Calculated properties

La$_2$PdIrGa$_4$ (No. 38) was studied in r2SCAN+SOC (remark: doubtful: it includes the strain energy of another functional's geometry), where its formation enthalpy equals -0.79 eV atom⁻¹.